First-principles data

At the r2SCAN with hybrid band edges level, a film of a-Ba0.7Al0.3O1.15 on 4H-SiC (remark: a learned potential made the glass; this method failed a lab check: barrier for electrons) shows a conduction band discontinuity ΔE_c (positive if higher in Ba0.7Al0.3O1.15) of 0.579 eV.
At the r2SCAN+rVV10 with HSE06 band edges level, P63mc MoN(10-10) on Fm-3m NiO(100) (remark: this method failed a lab check: a barrier's change between two metals on one substrate) shows a barrier height Φ_Bn of 1.51 eV and a barrier height Φ_Bp of 3.11 eV.
At the r2SCAN+rVV10 with HSE06 band edges level, trigonal Hf2N2S(0001) with a hexagonal CuS(0001) overlayer (remark: this method failed a lab check: a barrier's change between two metals on one substrate) shows a barrier height Φ_Bn of 0.31 eV and a barrier height Φ_Bp of 1.44 eV.
According to r2SCAN with HSE06 band edges, Cu on an InGaAs2(110) substrate (remark: this method failed a lab check: a barrier's change between two contacts on one III–V crystal; this method failed a lab check: a barrier's change between two nitrides or other such compounds on Si or Ge) has a barrier height Φ_Bn of 0.01 eV.
According to r2SCAN+rVV10 with HSE06 band edges, 1L BiOBr on a Tl(0001) electrode (remark: this method failed a lab check: a barrier's change between two contacts, against spectra) has a barrier height Φ_Bn of -0.628 eV.
According to r2SCAN+rVV10 with HSE06 band edges, 1L BiOCl on a Ti(0001) electrode (remark: the sheet didn't stay whole; this method failed a lab check: a barrier's change between two contacts, against spectra) has a barrier height Φ_Bn of 2.321 eV.
At the r2SCAN+rVV10 with HSE06 band edges level, cubic Rb2Se(111) with a hexagonal CuS(0001) overlayer (remark: this method failed a lab check: a barrier's change between two metals on one substrate) shows a barrier height Φ_Bn of 2.29 eV and a barrier height Φ_Bp of 0.34 eV.
At the r2SCAN+rVV10 with HSE06 band edges level, spinel MgSc2S4(100) with a hexagonal Cd(0001) overlayer (remark: this method failed a lab check: a barrier's change between two metals on one substrate) shows a barrier height Φ_Bn of 0.29 eV.
At the r2SCAN+rVV10 with HSE06 band edges level, 1L BiOI on a TaC(100) electrode (remark: this method failed a lab check: a barrier's change between two contacts, against spectra) shows a barrier height Φ_Bn of -0.688 eV.
At the r2SCAN with hybrid band edges level, a film of a-Nb0.6Si0.4O2.3 on GaN (remark: a learned potential made the glass; this method failed a lab check: barrier for electrons) shows a conduction band discontinuity ΔE_c (positive if higher in Nb0.6Si0.4O2.3) of 0.966 eV.
At the r2SCAN+rVV10 with HSE06 band edges level, orthorhombic ZnAs(001) with a hexagonal Zr(0001) overlayer (remark: this method failed a lab check: a barrier's change between two metals on one substrate) shows a barrier height Φ_Bn of 0.63 eV and a barrier height Φ_Bp of 0.28 eV.
At the r2SCAN with HSE06 band edges level, Fe2As on ZnO(0001) (remark: this method failed its lab check) shows a barrier height Φ_Bn of -0.44 eV.
At the r2SCAN+rVV10 with HSE06 band edges level, cubic BAs(100) with a tetragonal NbRu(101) overlayer (remark: this method failed a lab check: a barrier's change between two metals on one substrate) shows a barrier height Φ_Bn of 1.39 eV and a barrier height Φ_Bp of 0.37 eV.
According to r2SCAN+rVV10 with HSE06 band edges, Cu(001) on Si3N4(10−10) (α-silicon nitride structure) has a barrier height Φ_Bn of 4.14 eV.
According to r2SCAN with HSE06 band edges, PtPb4 on InAlAs2(001) (remark: this method failed its lab check) has a barrier height Φ_Bn of 0.69 eV and a barrier height Φ_Bp of 0.67 eV.
At the r2SCAN+rVV10 with HSE06 band edges level, rhombohedral GeSb2Te4(0001) with a body-centered cubic Nb(110) overlayer (remark: this method failed a lab check: a barrier's change between two metals on one substrate) shows a barrier height Φ_Bn of 0.00 eV and a barrier height Φ_Bp of 0.12 eV.
At the r2SCAN+rVV10 with HSE06 band edges level, P-6m2 WN(10-10) on I23 Bi12SiO20(110) (remark: this method failed a lab check: a barrier's change between two metals on one substrate) shows a barrier height Φ_Bn of 1.86 eV.
At the r2SCAN with HSE06 band edges level, Ta on an InGaAs2(110) substrate (remark: this method failed a lab check: a barrier's change between two contacts on one III–V crystal; this method failed a lab check: a barrier's change between two nitrides or other such compounds on Si or Ge) shows a barrier height Φ_Bn of 0.10 eV and a barrier height Φ_Bp of 0.42 eV.
According to r2SCAN+rVV10 with HSE06 band edges, monolayer BiOI on ZrTe2 (remark: this method failed a lab check: a barrier's change between two contacts, against spectra) has a barrier height Φ_Bn of 0.094 eV.
According to r2SCAN+rVV10 with HSE06 band edges, 1L BiOBr on a Co(0001) electrode (remark: this method failed a lab check: a barrier's change between two contacts, against spectra) has a barrier height Φ_Bn of -0.51 eV.
At the r2SCAN+rVV10 with HSE06 band edges level, Ru(0001)/α-silicon nitride-type Si3N4(10−10) shows a barrier height Φ_Bn of 4.19 eV.